DFT results

- NiW<sub>2</sub>O<sub>7</sub> in Pnna: r2SCAN+U+rVV10 ΔE<sub>f</sub> -1.98 eV atom⁻¹
- Nb2MoZn6 in P3m1: DFT-r2SCAN ΔE<sub>f</sub> -0.19 eV atom⁻¹